TiVSi4 (Amm2), +1.2% biaxial strain in the (010) plane by PBEsol (remark: doubtful: the k-mesh, or the interpolation on it, may be too coarse) -> average DOS within approximately ±0.2 eV of the Fermi level 0.506 states/eV per atom
AlSe, two-dimensional (2D) nanosheet, uniaxially strained by +0.75% along a shortest lattice vector by HSE06@PBE -> calculated smallest direct gap 3.224 eV
ordered AlAs$_{0.5}$Sb$_{0.5}$ (P3m1, #156), biaxial ε$_∥$ = -1%, (0001) plane by PET-OMat-S (machine-learned potential) (remark: without LO-TO splitting) -> highest optical phonon frequency at Γ 346 cm^-1
CoCuNi (I4mm, #107), [110] axis strained uniaxially by +1% by PBE -> magnetic moment per atom 0.74 μ_B/atom
cubic GeS (Fm$\bar{3}$m, #225) by PBEsol -> isotropic aggregate V$_P$ 5.609 km s⁻¹, shear sound speed (polycrystalline) 3.429 km s⁻¹, elastic-constant Debye temperature T$_D$ 422.4 K
Sb3AlB2P6 (P31m) by r2SCAN (remark: doubtful: it includes the strain energy of another functional's geometry) -> ΔE$_f$ 0.07 eV per atom
C36 Co$_2$Ti by PBEsol -> a-axis lattice constant 4.641 Å, cell length c 15.11 Å, D$_{calc}$ 7.813 g cm⁻³, mean nearest-neighbor separation 2.436 Å; vs experiment: a = 4.725, c = 15.401 Å (hexagonal)
AlB$_3$P$_4$ (P$\bar{4}$m2, #115) by WC -> V/N 13.5 Å³/atom